At the RPBE on rescaled r²SCAN geometries level, bromine trapped by the titanium vacancy in TiAl (P4/mmm, tetragonal) (remark: not checked against measurements; run without spin, though r2SCAN would give the crystal moments) shows a log10 of the vacancy concentration per host atom required to trap 50% of the Br at 100 °C of -46.6, a log10 of the vacancy concentration per host atom required to trap 50% of the Br at 400 °C of -26.2 and a log10 of the vacancy concentration per host atom required to trap 50% of the Br at 800 °C of -16.8.